Computed values

| crystal | space group | case | method | remark | magnetic moment per atom [Bohr magnetons per atom] |
|---|---|---|---|---|---|
| CaFeCoSb2 | I-4m2 | - | GGA-PBE | not the ground state | 0.4 |
| CrTi3CN3 | Cm | uniaxial strain ∥ [001]: -3%, transverse dimensions constant | GGA-PBEsol | - | 0.2 |
| Mn3Fe3Sn2 | P-6m2 | -3% biaxial strain in the (0001) plane | GGA-PBE | - | 1.5 |
| PdCo3 | P-6m2 | - | WC | - | 1.3 |